Task: estimate the PBEsol result for Fe₇Ni (Im3̄m, No. 229).
Answer: wavenumber of the lowest-lying optical phonon at the Brillouin zone centre (negative if imaginary) 151.7 cm-1

Task: estimate the PET-OMAD-S (machine-learned potential) result for ZrTi₂Pd (P4/mmm, No. 123).
Answer: wavenumber of the lowest-lying optical phonon at the Brillouin zone centre (negative if imaginary) 118.0 cm-1

Q: What does SevenNet-0 (machine-learned potential) give for Zr2AuZn (P4/mmm)?
A: The wavenumber of the lowest-lying optical phonon at the Brillouin zone centre (negative if imaginary) is 80.53 cm-1.

Task: estimate the HSE06+D3 result for fluorine (Fmmm, No. 69) (at 1 GPa).
Answer: wavenumber of the lowest-lying optical phonon at the Brillouin zone centre (negative if imaginary) -56.42 cm-1

Q: What does r2SCAN give for Sc4As3S (Cmmm) (on the lattice of Sc4As3Se)?
A: The wavenumber of the lowest-lying optical phonon at the Brillouin zone centre (negative if imaginary) is 114.5 cm-1.

Q: What does PBEsol give for wurtzite-derived Zn₃MoN₄ (-2% biaxial strain in the (001) plane)?
A: The wavenumber of the lowest-lying optical phonon at the Brillouin zone centre (negative if imaginary) is 103.5 cm-1, the orientationally averaged electronic relative permittivity εr,∞ is 7.876 and the mean long-wavelength refractive index is 2.806.

Task: estimate the PET-OMat-S (machine-learned potential) result for NiPd₅Ag₂ (P2/m, No. 10).
Answer: wavenumber of the lowest-lying optical phonon at the Brillouin zone centre (negative if imaginary) 56.01 cm-1

Task: estimate the PET-OMat-S (machine-learned potential) result for TaW₃Mo₄ (Pmmm, No. 47) (on the lattice of TaNb3Mo4).
Answer: wavenumber of the lowest-lying optical phonon at the Brillouin zone centre (negative if imaginary) 91.84 cm-1

Task: estimate the HSE06 result for VMoSi₂C₄ (P3m1, No. 156).
Answer: wavenumber of the lowest-lying optical phonon at the Brillouin zone centre (negative if imaginary) 94.84 cm-1

Task: estimate the SOGGA result for NaAgPo (P4/nmm, No. 129).
Answer: wavenumber of the lowest-lying optical phonon at the Brillouin zone centre (negative if imaginary) 12.28 cm-1

Q: What does PBEsol give for IrRhAgGa (F-43m) (on the lattice of IrRhZnGa)?
A: The wavenumber of the lowest-lying optical phonon at the Brillouin zone centre (negative if imaginary) is 162.1 cm-1.

Q: What does PET-OMat-S (machine-learned potential) give for SrAuP (P6₃/mmc, No. 194)?
A: The wavenumber of the lowest-lying optical phonon at the Brillouin zone centre (negative if imaginary) is 53.47 cm-1.

Q: What does PBEsol give for Ti₃HfCN₃ (P4/mmm, No. 123)?
A: The wavenumber of the lowest-lying optical phonon at the Brillouin zone centre (negative if imaginary) is 201.3 cm-1.

Q: What does r²SCAN+D4 give for Na₃TeF (Pm3̄m, No. 221) (+1.2% uniaxial strain along [111])?
A: The wavenumber of the lowest-lying optical phonon at the Brillouin zone centre (negative if imaginary) is 108.7 cm-1, the orientationally averaged electronic relative permittivity εr,∞ is 3.711, the mean long-wavelength refractive index is 1.926 and the birefringence n∥ − n⊥ relative to the optic axis is 0.009.

Task: estimate the PET-OMat-S+D3(BJ) (machine-learned potential) result for Cu₂HgGeS₂Se₂ (C2, No. 5).
Answer: wavenumber of the lowest-lying optical phonon at the Brillouin zone centre (negative if imaginary) 32.28 cm-1

Q: What does HSE06 give for AgSn₄ (Ccce, No. 68)?
A: The wavenumber of the lowest-lying optical phonon at the Brillouin zone centre (negative if imaginary) is 15.04 cm-1.

Task: estimate the rVV10 result for ZrPtS3Se (Cm).
Answer: wavenumber of the lowest-lying optical phonon at the Brillouin zone centre (negative if imaginary) 84.98 cm-1

Q: What does EAM (force field) give for MgAg₂Al₂ (C2/m, No. 12) (at 1.5 GPa) (remark: doubtful: it relaxed to a cell whose proportions differ from the given one's by over 8%)?
A: The wavenumber of the lowest-lying optical phonon at the Brillouin zone centre (negative if imaginary) is 29.76 cm-1.

Q: What does optPBE-vdW give for Ga2NAs (P-4m2) (+4.5% shear strain between [110] and [001])?
A: The wavenumber of the lowest-lying optical phonon at the Brillouin zone centre (negative if imaginary) is 58.77 cm-1.

Task: estimate the WC result for LiMgHgAs (F4̄3m, No. 216).
Answer: wavenumber of the lowest-lying optical phonon at the Brillouin zone centre (negative if imaginary) 78.29 cm-1

Task: estimate the HISS result for Fr₄Na₄Te₃Se (I4mm, No. 107) (+3% uniaxial strain along [110]).
Answer: wavenumber of the lowest-lying optical phonon at the Brillouin zone centre (negative if imaginary) 26.02 cm-1

Q: What does PBEsol give for AgAlSiSe₄ (I4̄, No. 82)?
A: The wavenumber of the lowest-lying optical phonon at the Brillouin zone centre (negative if imaginary) is 51.54 cm-1, the orientationally averaged electronic relative permittivity εr,∞ is 7.586 and the mean long-wavelength refractive index is 2.754.

Task: estimate the PET-MAD-S 1.6 (machine-learned potential) result for Zn2Si (Fm-3m) (-1% biaxial strain in the (001) plane).
Answer: wavenumber of the lowest-lying optical phonon at the Brillouin zone centre (negative if imaginary) 124.0 cm-1

Task: estimate the PBEsol result for W2B (I4/mcm) (+3% uniaxial strain along [100]).
Answer: wavenumber of the lowest-lying optical phonon at the Brillouin zone centre (negative if imaginary) -75.33 cm-1